Computed values

V_O with added N near the a-SiO2/a-InGaZnO4 interface, 3.3 Å into the a-InGaZnO4 from interface 1 by TASK (remark: one site in one model; a metastable level in HSE06; the glass itself may hold the carrier; includes a wider rearrangement of the stack; its depth differs with its charge; the same calculation in HSE06 missed its lab check) => transition level above valence band of amorphous InGaZnO4 (+2/+1) 0.44 eV
near-interfacial O_i defect in an a-Al2O3/a-InGaZnO4 stack, host a-InGaZnO4, depth from interface 1: 0.5 Å, bonded neighbors: 1 O at q = +2, 2 Ga and 1 Zn at q = -2 by TASK (remark: one site in one model; a metastable level in HSE06; the glass itself may hold the carrier; includes a wider rearrangement of the stack; the defect moves or rebonds away from this site; not converged with the cell's size; the same calculation in HSE06 missed its lab check) => transition level above valence band of amorphous InGaZnO4 (+1/-2) 0.35 eV